DFT results

- alpha-cristobalite SiO₂ (101) surface carrying 4.9 × 10¹⁴ single silanols/cm², loss peak (mostly the symmetric C-H stretch of CH3 bonded to O) in the infrared difference spectrum (after less before, reacting groups only, field normal to the surface, 20 cm-1 line width) of the step O-Hf(OMe)3* + H2O → O-Hf(OH)(OMe)2* + MeOH (earlier: Hf(OMe)4 monomer binds at O-H and loses OMe as MeOH), supercell cross-section 1.6 nm²: r2SCAN+rVV10 (remark: not checked against measurements; the product may have lower forms) loss of infrared intensity per cell, expressed as that of a single line of equal height 30 km/mol
- indium zinc oxide (amorphous, 1 In per 2 Zn), O atom (bonded to 1 In and 2 Zn; 3.14 Å from the defect) at an O vacancy (charge 0; the missing O was bonded to 1 In and 2 Zn; nearest metals Zn at 1.6 Å, Zn at 1.6 Å, In at 1.9 Å, Zn at 3.3 Å and Zn at 3.4 Å): LAK on r2SCAN geometries (remark: such values missed their lab check; a learned potential made the glass) ¹⁷O quadrupole coupling C_Q (eQV_zz/h) 5.12 MHz
- Au [Fm3̄m, no. 225], interstitial fluorine (Fᵢ) diffusion, P_HF = P_H₂ = 1 bar, hypothetical dilute solution with compound formation suppressed: PBEsol + harmonic transition-state theory on rescaled r2SCAN geometries and vibrations (remark: not checked against measurements) log₁₀[Φ/(atoms m⁻¹ s⁻¹)] at 100 °C -30.3, log₁₀[Φ/(atoms m⁻¹ s⁻¹)] at 400 °C -8.7, log₁₀[Φ/(atoms m⁻¹ s⁻¹)] at 800 °C 1.4
- Si dangling bond back-bonded to three C atoms near the SiO₂/4H-SiC(11̄00) interface, 0.2 Å into the 4H-SiC from interface 1, total charge 0, reaction: Si• + HF → Si-F + H: r2SCAN+rVV10 (remark: one path at one site in one model; the released atom ends up bonded, not free; the products have a lower arrangement; not checked against measurements) final-state energy relative to the isolated neutral dangling bond and gas-phase HF -0.57 eV
- cleavage of TiI₄* into TiI₃* + I* on an Al₃Ti(110) slab terminated by Al and pre-covered by 3.6 CH₃CH(CH₂)CH₃ per nm², cell cross-section 1.4 nm^2: optB88-vdW//rev-vdW-DF2 (remark: the same calculation in rev-vdW-DF2 missed its lab check on clean surfaces' barriers; it may split as it lands) activation energy from the adsorbed reactant 0.98 eV
- Si-doped t-Hf₀.₇₅Zr₀.₂₅O₂ (P42/nmc, 3.12% Si on cation sites), relaxed lattice parameters and positions (zero stress), one Hf₂₃Zr₈SiO₆₄ SQS, no configurational averaging: r2SCAN+rVV10 (remark: the tetragonal cell is distorted, and is tetragonal only on average; the atoms moved further after the cell was relaxed, which leaves some stress) ECN(O) 3.2, average bond length of O 2.100 angstrom
- bare Al(111), ordered monolayer of the carboxylic acid C12H24O2 (R-COOH → RCOO* + ½ H2, R = undecyl): rev-vdW-DF2 (remark: not checked against measurements; a thicker slab binds a little more weakly; a small difference, which magnifies errors) ΔE_rxn per additional molecule for a coverage change from 3.63 to 4.15 nm⁻² (exothermic if negative) -2.7 eV, ΔE_rxn per additional molecule for a coverage change from 4.15 to 4.84 nm⁻² (exothermic if negative) -2.5 eV
- gas-phase adduct of SnCl₂ with SiH₂Cl₂ preceding the silylation step that forms Sn(SiHCl₂)Cl and HCl, in the singlet electronic state: ωB97X-D3(BJ) entropy with respect to the infinitely separated reactants (298 K, 1 bar) -146.5 J/(mol K), length of the additional Sn-Cl bond between the two reactants 3.02 angstrom, Sn-Cl MBO (additional reactant–reactant bond) 0.21, Hirshfeld fragment charge (first reactant) -0.07 e
- Ge(100)-(2×1), with one H on each dimer atom, surface Ge atom (bonded to 3 Ge, and to Si of the adsorbate; level with the adsorbate-free surface's top heavy atom) beside the adsorbed product of the step Ge-H* + SiH3(NiPr2) → Ge-SiH3* + HNiPr2, coverage 0.78 per nm²: r2SCAN+rVV10 (remark: the product may have lower forms) minimum Ge–Ge bond length 2.45 angstrom, largest bond length d(Ge–Ge) 2.50 angstrom, bond length between surface Ge and adsorbate Si 2.37 angstrom
- diamond cubic Si [Fd-3m], Au on Si's site next to interstitial Fe, charge 0, spin 3/2, about Cs symmetry, nucleus: Si with 3 Si at 2.34 to 2.39 Å, 1 Au at 2.47 Å and 1 Fe at 2.57 Å, 2.57 Å from the atom with the most spin, mean of 2 alike: PBEsol on HSE06 geometries (remark: another electronic state than HSE06's; not a gapped ground state in this method; the isotropic part lacks core polarization) Si-29 contact hyperfine constant 5.45 MHz, anisotropic HF interaction constant b for ²⁹Si (defined by A∥ = a + 2b) 2.25 MHz
- indium gallium oxide (amorphous, 1 In per 2 Ga), Ga atom (bonded to 4 O; 3.13 Å from the defect) at an O vacancy holding one H (charge +1; as H on metal; the missing O was bonded to 3 Ga; nearest metals Ga at 1.6 Å, Ga at 2.8 Å, Ga at 2.9 Å, In at 3.1 Å and Ga at 3.5 Å): LAK on r2SCAN geometries (remark: such values missed their lab check; a learned potential made the glass; the sign means little, as η is near 1) NQCC C_Q for Ga-71 -17.4 MHz
- rutile SnO2 [P42/mnm], Co on Sn's site, charge +1, spin 1, about C2v symmetry, nucleus: Sn with 6 O at 2.05 to 2.11 Å, 3.7 Å from the atom with the most spin, mean of 4 alike: DFT-HSE06 (remark: the ground state is unsure; the isotropic part lacks core polarization) smallest-magnitude ¹¹⁹Sn A-tensor principal component -9.54 MHz, intermediate-magnitude principal value of the ¹¹⁹Sn hyperfine tensor -9.67 MHz, tin-119 hyperfine tensor eigenvalue with the largest absolute value -10.3 MHz
- the gas-phase abstraction Sc(Me-amd)Cp2 + OH → Sc(CH3NC(CH2)NCH3)Cp2 + H2O, Me-amd: N,N'-dimethylacetamidinate: transition-state theory with Eckart tunneling on ωB97M-V//ωB97X-D3(BJ) (remark: not checked against measurements) common logarithm of the high-pressure limiting rate coefficient in cm³ molecule⁻¹ s⁻¹ at 100 °C -14.1, common logarithm of the high-pressure limiting rate coefficient in cm³ molecule⁻¹ s⁻¹ at 200 °C -14.1, common logarithm of the high-pressure limiting rate coefficient in cm³ molecule⁻¹ s⁻¹ at 300 °C -13.9, common logarithm of the high-pressure limiting rate coefficient in cm³ molecule⁻¹ s⁻¹ at 400 °C -13.8
- the reaction Ru(PhEt)(chd)* → Ru(cyclo[CH2CHCHCHCHCH])(PhEt)* + H* on Ru(10-15) precovered with 5.9 O per nm², 1.69 nm² cell, PhEt: ethylbenzene, chd: 1,3-cyclohexadiene: r2SCAN+rVV10//rev-vdW-DF2 (remark: the same calculation in rev-vdW-DF2 missed its lab check on clean surfaces' barriers; a bond is so stretched that an adsorbate may be little more than its pieces; the layer rearranges into a higher form than its reference, and a lower one may exist; the search may have missed a lower arrangement of the layer) activation energy from the adsorbed reactant 0.28 eV
- V₂N [P3̄1m, no. 162], tin replacing vanadium: PBEsol on r2SCAN geometries (remark: not checked against measurements) defect formation energy of dissolved Sn, chemical potentials fixed by bulk Sn and bulk V 4.33 eV
- a single Cu adatom on Pt(111) with a quarter monolayer of N: DFT-PBEsol (remark: not checked against measurements; the added element's arrangement is assumed) lowest-barrier direction's hop activation energy 0.328 eV
- clean beta-phase Si₃N₄(0001) substrate after CF₄ adsorption, non-dissociative adsorption, θ = 0.67 nm⁻²: r2SCAN+rVV10 (remark: not checked against measurements; the surface is metastable, as it has a lower form; at best metastable, as a reacted form is lower in r2SCAN+rVV10) binding energy to the surface (negative if bound) -0.42 eV
- bixbyite In₂O₃, pair made of an indium-site vacancy and gallium replacing indium, In sites with 6 O ligands, mean bond length 2.19 Å, and 6 O ligands, mean bond length 2.19 Å, net spin moment 3 μB when the charge is +2 and 2 μB when it is +1: DFT-HSE06 (remark: the same atoms are lower as another defect; such values missed their lab check) relaxation energy in charge state +2, from the equilibrium geometry of charge state +1 0.88 eV, S (q = +2, from the q = +1 geometry) 28, effective phonon energy at charge +2, +2/+1 configuration coordinate 27 meV, relaxation energy in charge state +1, from the equilibrium geometry of charge state +2 1.08 eV, S (q = +1, from the q = +2 geometry) 31, effective phonon energy at charge +1, +2/+1 configuration coordinate 31 meV
- amorphous In-Ga-Zn oxide (In:Ga:Zn = 1:3:2), Zn atom (bonded to 4 O; 2.96 Å from the defect) at an O vacancy (charge 0; the missing O was bonded to 1 Ga and 3 Zn; nearest metals Zn at 1.2 Å, Ga at 1.4 Å, Zn at 3.0 Å, Zn at 3.2 Å and Ga at 3.2 Å): HSE06 on r2SCAN geometries (remark: such values missed their lab check; a learned potential made the glass; includes a lasting rearrangement of the glass) zinc-67 quadrupolar coupling C_Q 38.1 MHz
- the (10-16)[1-210] symmetric tilt grain boundary in hcp Zr: PBEsol + Landauer transport (remark: the same calculation in r2SCAN missed its lab check; the boundary changed form in its last relaxation) specific resistance 2.46 fΩ m², average probability of electron reflection 61.1 %, ballistic Landauer conductance per unit area 0.2483 ×10¹⁵ S/m²
- V-substituted 3C-SiC (F-43m, 1.56% of the Si sublattice, dopant concentration 7.6×10²⁰ cm⁻³), non-SOC calculation, ordered array of charge-neutral dopants, undoped r2SCAN cell parameters, dopant point group -42m: LAK on r2SCAN geometries (remark: not checked against measurements; another form is close in energy, and other methods may prefer it) host-core-aligned shift of the valence band maximum (VBM) with doping -0.049 eV, fraction of spectral weight preserved at the valence band edge 96 %, V character at the top of the valence band 1.0 %, E_v(minority spin) − E_v(majority spin) 0.003 eV, doping-induced conduction band edge shift (aligned at the host cores) -0.018 eV, fraction of spectral weight preserved at the conduction band edge 93 %
- Ti(OH)₃Br + H₂O → Ti(OH)₄ + HBr (gas-phase protonolysis): PBE0-D3(BJ)//ωB97X-D3(BJ) (remark: the same calculation in ωB97M-V missed its lab check on activation energies; the saddle lies below the separated products) enthalpy of the singlet transition state relative to the separated reactants at 298 K 9.3 kJ mol⁻¹
- self-trapped holes (a peroxide at charge +2) in amorphous Ga-Zn oxide (Ga:Zn = 1:2), localized within a few Å of a VBM O site, initial d(O–Zn) = 1.94, 1.95, 1.99, 2.04 Å: DFT-r2SCAN (remark: a learned potential made the glass; not checked against measurements, and a related check on crystals missed; one site in one model; the holes would rather be in the valence band) transition level (2+/0) below E_c 2.05 eV, transition level (2+/0) above E_v -0.50 eV
- Ta₂C [P3̄m1, no. 164], palladium diffusion via vacancies, Ta-site substitutional–vacancy pair, vacancy also on the Ta site: RPBE on r2SCAN geometries (remark: the same calculation in r2SCAN missed its lab check) diffusion activation energy at constant vacancy concentration 2.34 eV
- the reaction cyclo[C(CH2CH3)(SiI2)CHCHCHCH]* → (EtCp)* + SiI2* on Ni/Si-terminated NiSi(010) (axes b < a < c): r2SCAN+rVV10//rev-vdW-DF2 (remark: the same calculation in rev-vdW-DF2 missed its lab check; a lower path, on which other bonds change too, may exist; only an estimate, as no saddle converged) activation energy from the adsorbed reactant 1.47 eV
- otherwise H-covered Ge(001)-2×1, reaction SiCl4(g) → SiCl3* + Cl* (dissociative adsorption; SiCl3 goes to the Ge atom and Cl to the Sn atom) at neighbouring atoms of two dimers in one row (bare Ge and bare Sn), 2.56 nm² cell: rev-vdW-DF2//r2SCAN+rVV10 (remark: r2SCAN+rVV10 missed its lab check on barriers; a lower path may exist) barrier height referenced to the adsorbed state 0.54 eV, apparent barrier referenced to separated reactants 0.14 eV, barrier for the back reaction out of an intermediate 1.56 eV, overall activation energy, largest rise from any state to a later one 0.54 eV
- the aqueous conversion of [Ge(C7H5O3)(OH)3(H2O)] (trigonal bipyramidal, singlet, ligand bound by 1 carboxyl O, protonated at phenolic O) to [Ge(C7H5O3)(OH)3] (tetrahedral, singlet, ligand bound by 1 carboxyl O, protonated at phenolic O), balanced by liquid water; ligand, in any protonation state: salicylate: LC-ωPBE-D3(BJ)/SMD//B3LYP-D4 with no outer waters (remark: not checked against measurements) standard Gibbs energy change (ΔG°, 25 °C) -21.7 kJ mol⁻¹
- the gas-phase dissociation IrCp(CO)(thf) → Ir(CO)(thf) + Cp, thf: tetrahydrofuran: r2SCAN-D4//ωB97X-D3(BJ) (remark: not checked against measurements) D_0 2.76 eV
- Pt_Si with additional H near the interface of HfO₂/SiO₂ on strained Si₀.₇₅Ge₀.₂₅(001) (strained to Si), d = 3.1 Å into Si₀.₇₅Ge₀.₂₅, measured from interface 1 (SiO₂ on the upper (001) face of Si₀.₇₅Ge₀.₂₅): DFT-HSE06 (remark: one site in one model; not checked against measurements) defect transition level (0/-1) above E_V of Si₀.₇₅Ge₀.₂₅ 0.21 eV
- gas-phase dissociative electron attachment e⁻ + BMe2(acac) → BMe2⁻ + acac, acac: acetylacetonato: r2SCAN-D4//ωB97X-D3(BJ) (remark: not checked against measurements) reaction threshold energy from thermochemistry at 0 K 5.53 eV
- clean monoclinic HfO₂(1̄11) surface, surface O atom (bonded to 2 Hf, and to Si of the adsorbate; 0.1 Å above the adsorbate-free surface's top heavy atom) beside reacted SiMeCl3 (split into CH3Cl2Si (on Hf and O) and Cl (on Hf)), adsorbate coverage of 0.76 per nm²: r2SCAN+rVV10 (remark: other products may be lower) shortest O-Hf bond distance 2.18 angstrom, longest O-Hf bond distance 2.26 angstrom, bond length between surface O and adsorbate Si 1.61 angstrom
- 4H-SiC [P6₃mc, no. 186], pair made of a carbon self-interstitial and vanadium replacing silicon, 4H polytype, charge 0, spin 1/2, on the quasi-cubic site of Si, about Cs symmetry, nucleus: Si with 4 C at 1.85 to 1.89 Å, 3.33 Å from the atom with the most spin, mean of 2 alike: PBEsol on HSE06 geometries local spin population from Voronoi analysis 0.039 electrons